Computed values

crystal	symmetry	functional	remark	result
defect chalcopyrite zinc aluminum telluride	-	r2SCAN+rVV10	-	average volume per atom 30.4 Å^3/atom
CeYb3ThO5	R3m	r2SCAN+U	the magnetic order is undecided	max. atomic moment 0.76 μB; μ0M 0.02 T; absolute value of the spin polarization at EF 38 %